Calculations on O8Sr3Ti2V in P-3m1 with r2SCAN+U yield a volumetric mass density of 4.50 g/cc. With r²SCAN, we obtain for InNb3Ru4 in R-3m a volumetric mass density of 10.4 g/cc. Calculations on O15Ti8 in P1 with r2SCAN+U yield a volumetric mass density of 4.23 g/cc. With r2SCAN+U, we obtain for monoclinic cobalt metagermanate a volumetric mass density of 5.38 g/cc.